Computed values

Co3Si in No. 194, lithium replacing silicon (LiSi), 25% Li doping; DFT-r2SCAN (remark: doubtful: the cells may be in different spin or electronic states, so their differences needn't come from the stated change); density of states within about 0.4 eV of the Fermi level: 0.844 states/eV per atom; net spin moment of the cell: 17.27 μB
MgYAl in No. 157, germanium replacing aluminum (GeAl) (next to 3 Mg and 6 Y), 1-in-9 replacement; DFT-HSE06; density of states within about 0.4 eV of the Fermi level: 0.321 states/eV per atom
SrCuBi in No. 187, tin replacing bismuth (SnBi), 1-in-8 replacement; DFT-PBEsol (remark: doubtful); density of states within about 0.4 eV of the Fermi level: 0.321 states/eV per atom
Ti2Ni2Cu2InAl in No. 115, neutral titanium vacancy defect (VTi) (14-fold site), 32-site supercell; DFT-r2SCAN; density of states within about 0.4 eV of the Fermi level: 0.527 states/eV per atom
ZrCo3B2 in R-3m, Ta substituting for Zr (site 1 of 2), 1 in 6; DFT (LDA); density of states within about 0.4 eV of the Fermi level: 0.559 states/eV per atom
La9AlSn2 in P4/mmm, Bi substituting for Sn, 1 in 4; r2SCAN+D3(BJ)-ATM; density of states within about 0.4 eV of the Fermi level: 1.148 states/eV per atom
Cu2Co8Ni in No. 12; DFT-HSE06 (remark: doubtful: the cell isn't fully relaxed); density of states within about 0.4 eV of the Fermi level: 0.273 states/eV per atom; spin polarisation near the Fermi level: -20.17 %; largest spin moment on one atom: 2.251 μB
ZrPtS2Se2 in No. 164, bismuth replacing selenium (BiSe), 1-in-8 replacement; rVV10; density of states within about 0.4 eV of the Fermi level: 0.405 states/eV per atom